Ti2Ta2CoAl7 [Imm2], -1.5% biaxial strain in the (001) plane, other dimensions held / PET-OMat-S (machine-learned potential) / strain energy per atom: 6.568 meV atom⁻¹ / mean in-plane normal stress in the tension-positive convention: -4.723 GPa
AgBi3S5 [C2/m], +1.5% biaxial strain in the (100) plane / GGA-PBEsol / strain energy per atom: 2.105 meV atom⁻¹ / mean in-plane normal stress in the tension-positive convention: 0.955 GPa
FeCoPd6 [P4/mmm, tetragonal], -2.25% (001) biaxial strain / PET-OMat-S (machine-learned potential) / strain energy per atom: 8.384 meV atom⁻¹ / mean in-plane normal stress in the tension-positive convention: -4.346 GPa
yttrium oxytelluride (Y2O2Te) [I4/mmm, tetragonal], +2% (110) biaxial strain / PET-OMat-S (machine-learned potential) / strain energy per atom: 7.752 meV atom⁻¹ / mean in-plane normal stress in the tension-positive convention: 3.005 GPa